DFT results

Crystal & Symmetry & System & Functional & Result \\
\hline
monoclinic Ca2LaSbO6 & Pc, No. 7 & temperature: 300 & Boltzmann equation in PET-MAD, on a structure that the potential relaxed and DFT didn't & κC/(κP + κC) at 300 K (phonon BTE, ML potential) 20 %; four-phonon scattering rate normalized to the total rate for heat-carrying phonons at 300 K (BTE with MLP force constants) 9 %; phonon MFP at 50% of cumulative κL at 300 K from the Boltzmann transport equation with an MLIP 22.4 nm \\
Zr3InC & Pm-3m & - & GGA-PBEsol & density 7.17 g cm⁻³; DOS(EF) 0.49 per eV per atom \\